Crystal  Case  Functional  Remark  Shortest gallium–sulfur distance for 6-coordinate gallium [angstrom]  Largest Ga–S interatomic distance for Ga with 6 neighbours [angstrom]  Shortest indium–sulfur distance for 4-coordinate indium [angstrom]  Largest In–S interatomic distance for In with 4 neighbours [angstrom]
monolayer α-In2Se3-type GaInS3 whose planes run S, Ga, S, In, S from the bottom  the polar form is the one with its fourfold metal below, uniform polarization reversal at fixed lattice, at the transition state  r²SCAN+rVV10  not checked against measurements  2.37  2.83  2.39  2.49